Simulation summary

Q: What does r²SCAN+rVV10 give for a Cl atom (bonded to Ir of the surface) of reacted PCl3 (split into Cl2P (on Ir and O) and Cl (on Ir)) on Ir(111)-(2×2) with 0.25 ML of O in fcc sites (coverage 0.98 × 10¹⁴ cm⁻²) (remark: other products may be lower)?
A: The bond length Cl-Ir (to the surface) is 2.30 Å and the height above the adsorbate-free surface's top heavy atom is 1.1 Å.